Ca(XeF2)4(AsF6)2 (space group P2_1, #4)
functional: r2SCAN+rVV10 shifted to the HSE06 gap
onset of direct absorption at 1 per μm: 5.25 eV
theoretical onset above band gap: 0.47 eV
onset of direct absorption at 10 per μm: 6.75 eV
direct absorption at 589 nm: 0.00 per μm
efficiency of an ideal solar cell 0.5 μm thick by direct absorption: 0.0 %

Rb2PO3 (space group C2/m)
functional: r2SCAN shifted to the HSE06 gap
onset of direct absorption at 1 per μm: 5.70 eV
theoretical onset above band gap: 0.30 eV
onset of direct absorption at 10 per μm: 7.32 eV
direct absorption at 589 nm: 0.00 per μm
efficiency of an ideal solar cell 0.5 μm thick by direct absorption: 0.0 %

C2H9N4NaO3S (space group P-1, #2)
functional: r2SCAN+rVV10 shifted to the HSE06 gap
onset of direct absorption at 1 per μm: 4.64 eV
theoretical onset above band gap: 0.02 eV
onset of direct absorption at 10 per μm: 4.79 eV
direct absorption at 589 nm: 0.00 per μm
efficiency of an ideal solar cell 0.5 μm thick by direct absorption: 0.0 %

MgAl2O4 (space group Cm)
functional: r2SCAN shifted to the HSE06 gap
onset of direct absorption at 1 per μm: 6.82 eV
theoretical onset above band gap: 0.34 eV
onset of direct absorption at 10 per μm: 7.58 eV
direct absorption at 589 nm: 0.00 per μm
efficiency of an ideal solar cell 0.5 μm thick by direct absorption: 0.0 %

CsZrPS5 (space group P-1, #2)
functional: r2SCAN+rVV10 shifted to the HSE06 gap
onset of direct absorption at 1 per μm: 2.99 eV
theoretical onset above band gap: 0.27 eV
onset of direct absorption at 10 per μm: 3.22 eV
direct absorption at 589 nm: 0.00 per μm
efficiency of an ideal solar cell 0.5 μm thick by direct absorption: 4.7 %

Nd2Mo4O15 (space group P-1, #2)
functional: r2SCAN shifted to the HSE06 gap
remark: 4f levels left out
onset of direct absorption at 1 per μm: 3.92 eV
theoretical onset above band gap: 0.06 eV
onset of direct absorption at 10 per μm: 4.85 eV
direct absorption at 589 nm: 0.00 per μm
efficiency of an ideal solar cell 0.5 μm thick by direct absorption: 0.1 %

Na2Ba6Mn2Ru2O17 (space group P6_3/mmc, #194)
functional: r2SCAN+U shifted to the HSE06 gap
onset of direct absorption at 1 per μm: 2.93 eV
theoretical onset above band gap: 0.06 eV
onset of direct absorption at 10 per μm: 3.04 eV
direct absorption at 589 nm: 0.00 per μm
efficiency of an ideal solar cell 0.5 μm thick by direct absorption: 5.5 %

Sr3Ga2O5Cl2 (space group P2_12_12_1, #19)
functional: r2SCAN shifted to the HSE06 gap
onset of direct absorption at 1 per μm: 5.31 eV
theoretical onset above band gap: 0.06 eV
onset of direct absorption at 10 per μm: 6.11 eV
direct absorption at 589 nm: 0.00 per μm
efficiency of an ideal solar cell 0.5 μm thick by direct absorption: 0.0 %